Computed values

We ran r²SCAN on Fe_Cu in orthorhombic CuO2Sr (substituted fraction x = 1/8) and found that its cell length a is 3.597 Å, its lattice constant b is 16.15 Å, its c is 3.946 Å, its average distance from the impurity site to the 4 nearest atoms is 1.853 Å and its change in average atomic volume is 0.574 %.
When AuCuPd2Sn4 [P-3m1, no. 164] is calculated with PET-MAD-S 1.6 (machine-learned potential), the stiffness matrix element C44 is 41.75 GPa, the VRH Poisson's ratio is 0.376, the vL (polycrystal) is 3.564 km/s, the shear sound speed (polycrystalline) is 1.591 km/s and the θD from elastic constants is 195.4 K.